Calculated properties

HSE06 on r²SCAN geometries predicts that an O atom (bonded to 1 In and 2 Ga; 3.67 Å from the defect) at an O vacancy (charge +2; the missing O was bonded to 1 In and 2 Ga; nearest metals Ga at 2.2 Å, In at 2.2 Å, Ga at 2.8 Å, Zn at 3.0 Å and In at 3.1 Å) in amorphous In-Ga-Zn-O (In:Ga:Zn = 2:3:1) (remark: such values missed their lab check; a learned potential made the glass) has a ¹⁷O quadrupolar coupling constant C_Q of 5.63 MHz. r2SCAN predicts that an O atom (of a hydroxyl; neighbours In at 2.16 Å (which has 6 O), In at 2.22 Å (5 O), In at 2.46 Å (6 O); H at 0.970 Å; 0.97 Å from the defect) at interstitial H (charge +1; as a hydroxyl; nearest metals In at 2.5 Å, In at 2.6 Å, In at 2.6 Å, In at 2.8 Å and In at 3.1 Å) in amorphous In-Ga-Zn-O (In:Ga:Zn = 10:1:1) (remark: such values missed their lab check; a learned potential made the glass; includes a lasting rearrangement of the glass) has a ¹⁷O quadrupolar coupling constant C_Q of -5.73 MHz and a quadrupolar asymmetry parameter ηQ of 0.28. HSE06 on r²SCAN geometries predicts that an O atom (bonded to 1 In and 2 Ga; 2.96 Å from the defect) at an O vacancy (charge 0; the missing O was bonded to 1 In and 2 Ga; nearest metals Ga at 1.7 Å, Ga at 2.0 Å, In at 2.4 Å, In at 2.9 Å and Ga at 3.7 Å) in a-In-Ga-O (cation ratio In:Ga = 2:1) (remark: such values missed their lab check; a learned potential made the glass; it may ionize in a larger cell) has a ¹⁷O quadrupolar coupling constant C_Q of 5.92 MHz. r2SCAN gives an O atom (bonded to 4 Zn; 3.89 Å from the defect) at an O vacancy (charge +2; the missing O was bonded to 4 Zn; nearest metals Zn at 1.5 Å, Zn at 1.9 Å, Zn at 2.8 Å, Zn at 2.9 Å and Zn at 3.0 Å) in a-In-Zn-O (cation ratio In:Zn = 1:3) (remark: such values missed their lab check; a learned potential made the glass; includes a lasting rearrangement of the glass) a ¹⁷O quadrupolar coupling constant C_Q of 1.24 MHz and a quadrupolar asymmetry parameter ηQ of 0.53. HSE06 on r²SCAN geometries gives an O atom (bonded to 1 Ga and 2 Zn; to 2 Ga and 2 Zn without the defect; 3.19 Å from the defect) at an O vacancy (charge 0; the missing O was bonded to 1 Ga and 2 Zn; nearest metals Ga at 1.5 Å, Zn at 1.6 Å, Zn at 1.8 Å, Zn at 2.9 Å and Zn at 3.8 Å) in a-Ga-Zn-O (cation ratio Ga:Zn = 1:1) (remark: such values missed their lab check; a learned potential made the glass) a ¹⁷O quadrupolar coupling constant C_Q of 3.03 MHz. HSE06 on r²SCAN geometries predicts that an O atom (bonded to 3 Ga and 1 Zn at 1.87 to 2.49 Å) in a-Ga-Zn-O (cation ratio Ga:Zn = 5:1) (defect-free, quenched sample 8) (remark: such values missed their lab check; a learned potential made the glass) has a ¹⁷O quadrupolar coupling constant C_Q of 4.08 MHz. r2SCAN gives an O atom (bonded to 2 Ga and 1 Zn at 1.79 to 1.97 Å) in amorphous Ga-Zn oxide (Ga:Zn = 2:1) (defect-free, quenched sample 7) (remark: such values missed their lab check; a learned potential made the glass; the sign means little, as η is near 1) a ¹⁷O quadrupolar coupling constant C_Q of 5.18 MHz and a quadrupolar asymmetry parameter ηQ of 0.93. r2SCAN gives an O atom (bonded to 3 Ga; 2.76 Å from the defect) at an O vacancy (charge 0; the missing O was bonded to 2 In and 1 Ga; nearest metals Ga at 1.5 Å, In at 1.8 Å, In at 2.3 Å, Ga at 3.4 Å and Ga at 3.4 Å) in a-In-Ga-O (cation ratio In:Ga = 1:2) (remark: such values missed their lab check; a learned potential made the glass) a ¹⁷O quadrupolar coupling constant C_Q of 6.29 MHz and a quadrupolar asymmetry parameter ηQ of 0.15. r2SCAN gives an O atom (bonded to 3 Ga; 3.76 Å from the defect) at an O vacancy (charge +2; the missing O was bonded to 3 Ga; nearest metals Ga at 1.8 Å, Ga at 2.3 Å, Ga at 2.4 Å, Ga at 2.5 Å and In at 3.5 Å) in a-In-Ga-O (cation ratio In:Ga = 1:5) (remark: such values missed their lab check; a learned potential made the glass) a ¹⁷O quadrupolar coupling constant C_Q of 5.28 MHz and a quadrupolar asymmetry parameter ηQ of 0.60. r2SCAN predicts that an O atom (bonded to 2 In and 2 Zn at 1.98 to 2.15 Å) in amorphous In-Ga-Zn oxide (In:Ga:Zn = 3:2:1) (defect-free, quenched sample 5) (remark: such values missed their lab check; a learned potential made the glass) has a ¹⁷O quadrupolar coupling constant C_Q of -1.81 MHz and a quadrupolar asymmetry parameter ηQ of 0.49. LAK on r²SCAN geometries predicts that an O atom (bonded to 2 In and 2 Zn; 3.03 Å from the defect) at an O vacancy (charge 0; the missing O was bonded to 2 In and 2 Zn; nearest metals Zn at 1.6 Å, In at 1.9 Å, In at 2.4 Å, Zn at 2.6 Å and Ga at 3.3 Å) in amorphous In-Ga-Zn-O (In:Ga:Zn = 1:1:2) (remark: such values missed their lab check; a learned potential made the glass) has a ¹⁷O quadrupolar coupling constant C_Q of 2.58 MHz. r2SCAN predicts that an O atom (bonded to 3 In and 1 Ga; 3.49 Å from the defect) at interstitial H (charge +1; as a hydroxyl; nearest metals In at 2.5 Å, In at 2.7 Å, In at 2.9 Å, In at 3.2 Å and In at 3.3 Å) in a-In-Ga-O (cation ratio In:Ga = 3:1) (remark: such values missed their lab check; a learned potential made the glass) has a ¹⁷O quadrupolar coupling constant C_Q of 1.96 MHz and a quadrupolar asymmetry parameter ηQ of 0.56. r2SCAN gives an O atom (neighbours In at 2.10 Å (which has 5 O), In at 2.13 Å (5 O), In at 2.20 Å (5 O); 2.62 Å from the defect) at an O vacancy holding one H (charge +1; as H on metal; the missing O was bonded to 4 In; nearest metals In at 2.1 Å, In at 2.2 Å, In at 2.4 Å, In at 2.8 Å and Zn at 3.7 Å) in a-In-Zn-O (cation ratio In:Zn = 2:1) (remark: such values missed their lab check; a learned potential made the glass; the structure isn't a minimum in HSE06) a ¹⁷O quadrupolar coupling constant C_Q of 4.41 MHz and a quadrupolar asymmetry parameter ηQ of 0.42. r2SCAN predicts that an O atom (bonded to 3 Ga at 1.83 to 2.26 Å) in Ga₂O₃ in the amorphous state (defect-free, quenched sample 6) (remark: such values missed their lab check; a learned potential made the glass) has a ¹⁷O quadrupolar coupling constant C_Q of 5.33 MHz and a quadrupolar asymmetry parameter ηQ of 0.82. r2SCAN gives an O atom (neighbours In at 2.06 Å (which has 4 O), In at 2.07 Å (4 O), In at 2.17 Å (6 O); 2.48 Å from the defect) at an O vacancy (charge +2; the missing O was bonded to 3 In; nearest metals In at 2.1 Å, In at 2.2 Å, In at 2.4 Å, Ga at 3.2 Å and In at 3.3 Å) in amorphous InGaZnO4 (remark: such values missed their lab check; a learned potential made the glass) a ¹⁷O quadrupolar coupling constant C_Q of 6.86 MHz and a quadrupolar asymmetry parameter ηQ of 0.21. HSE06 on r²SCAN geometries gives an O atom (bonded to 3 In and 1 Zn; 2.83 Å from the defect) at an O vacancy (charge 0; the missing O was bonded to 3 In; nearest metals In at 1.7 Å, In at 1.8 Å, In at 2.1 Å, In at 3.5 Å and In at 3.8 Å) in a-In-Zn-O (cation ratio In:Zn = 5:1) (remark: such values missed their lab check; a learned potential made the glass; it may ionize in a larger cell) a ¹⁷O quadrupolar coupling constant C_Q of -3.43 MHz.